DFT results

| compound | symmetry | case | method | remark | result |
|---|---|---|---|---|---|
| Sn2TaS3Se3 | No. 156 | neutral sulfur on the selenium site (site 1 of 3), 36-atom cell, chemical potentials of the pure elements | PET-OMat-S (machine-learned potential) | doubtful: it includes the strain energy of another functional's geometry | E_form -0.27 eV |
| In3NiY3Si2 | No. 157 | neutral yttrium on the indium site, 27-atom cell, chemical potentials of the pure elements | r²SCAN | - | E_form 0.13 eV |
| HgMgO2 | No. 166 | copper-on-magnesium substitution, 1 of 13 replaced | r²SCAN | - | cell length a 3.195 Å; unit-cell edge length c 18.05 Å; avg. dopant–NN distance (6 neighbors) 2.102 Å; lattice volume change on a per-atom basis -0.212 % |
| Co3W | - | (100)-oriented film, ~8 Å slab cut parallel to the {0001} planes of the hexagonal parent structure | HISS | - | calculated band gap Eg 0.00 eV |